- Pt3Sn intermetallic (No. 194), (10-11) face: DFT (r2SCAN) work function Φ 4.87 eV
- hafnium tantalum nitride (Hf5Ta3N12) (No. 148), (0001) face: DFT (r2SCAN) work function Φ 5.67 eV
- (1 1 0) inverse Heusler Fe2CoGe surface: DFT (r2SCAN) work function Φ 4.63 eV
- hafnium silver mercury nitride (Hf6Ag2Hg4N3) (No. 12), (1 3 -2) face: DFT (r2SCAN) work function Φ 3.84 eV
- (1 1 1) Sc2SiAs surface (No. 63): r2SCAN+rVV10 work function Φ 4.10 eV
- β-brass (CuZn), (1 1 0) face: DFT (r2SCAN) work function Φ 4.78 eV
- PdAgBi intermetallic (No. 194), (10-12) face: r2SCAN+rVV10 work function Φ 4.27 eV
- (0 1 4) ordered TiGe0.25Si0.75 surface (No. 11): DFT (r2SCAN) work function Φ 4.41 eV
- Fe5Si3 (P63/mcm), (0001) surface: DFT (r2SCAN) work function Φ 3.98 eV
- tantalum germanide (TaGe2) (No. 180), (10-11) face: DFT (r2SCAN) work function Φ 4.56 eV
- Hf2NbMo2C4H (C2/m), (30-1) surface: DFT-PBEsol work function Φ 3.83 eV
- PdPtIn2 intermetallic (No. 225), (2 1 1) face: r2SCAN+rVV10 work function Φ 4.52 eV